Simulation summary

Calculations on AgPdZr4 (space group Cmmm, orthorhombic) with r2SCAN yield an elastic modulus c44 of 64.1 GPa, an elastic modulus c55 of 66.0 GPa and an elastic modulus c66 of 64.5 GPa.